{"formula": "Ga3AlPAs3", "sg": "R3m", "case": "+2% biaxial strain in the (0001) plane", "xc": "GFN1-xTB (tight binding)", "energy relative to the unstrained structure [meV atom⁻¹]": 7.062, "avg. in-plane stress (+ = tension) [GPa]": 2.386}
{"formula": "LaNi2Ge2", "sg": "I4/mmm", "xc": "DFT (LDA)", "density of states within about 0.2 eV of the Fermi energy [states/eV per atom]": 0.772}
{"formula": "FePtNi2", "sg": "R-3m", "case": "-1% uniaxial strain along [0001]", "xc": "SevenNet-l3i5 (machine-learned potential)", "energy relative to the unstrained structure [meV atom⁻¹]": 1.136, "σ (uniaxial, tension positive) [GPa]": -2.928}
{"formula": "YAlO3", "sg": "R-3c", "xc": "DFT (PBEsol)", "orientationally averaged effective hole mass (harmonic average) [m_0]": 0.935}